## amorphous In-Zn oxide (In:Zn = 1:5), O atom (neighbours Zn at 1.99 Å (which has 4 O), Zn at 2.01 Å (3 O), Zn at 2.02 Å (4 O), In at 2.19 Å (5 O); 2.57 Å from the defect) at an O vacancy with one H 3.3 Å away (charge 0; as H on metal; the missing O was bonded to 4 Zn; the metals nearest to the vacant site are In at 1.8 Å, Zn at 2.0 Å, Zn at 2.1 Å, In at 2.5 Å and Zn at 3.4 Å)
LAK on r²SCAN geometries results
remark: not checked against measurements; a learned potential made the glass; it may ionize in a larger cell; this form is never the stable one in HSE06
Fermi contact coupling A<sub>iso</sub> of ¹⁷O: -72.0 MHz
principal ¹⁷O hyperfine coupling constant of smallest magnitude: -61.5 MHz
¹⁷O HFC tensor principal value of intermediate magnitude: -61.7 MHz
largest-magnitude principal value of the ¹⁷O hyperfine tensor: -92.9 MHz

## non-crystalline InGaZnO<sub>4</sub> formed by cooling at 270 kelvin per picosecond, O atom (neighbours Ga at 1.86 Å (which has 4 O), In at 2.11 Å (3 O), In at 2.22 Å (5 O); 4.03 Å from the defect) at an O vacancy holding one H (charge 0; as H on metal; the missing O was bonded to 2 In and 1 Ga; nearest metals In at 2.0 Å, In at 2.1 Å, Ga at 2.2 Å, Ga at 3.4 Å and In at 3.5 Å)
LAK on r²SCAN geometries results
remark: not checked against measurements; a learned potential made the glass; the structure isn't a minimum in HSE06; this form is never the stable one in HSE06
Fermi contact coupling A<sub>iso</sub> of ¹⁷O: -34.3 MHz
principal ¹⁷O hyperfine coupling constant of smallest magnitude: -25.3 MHz
¹⁷O HFC tensor principal value of intermediate magnitude: -25.6 MHz
largest-magnitude principal value of the ¹⁷O hyperfine tensor: -52.1 MHz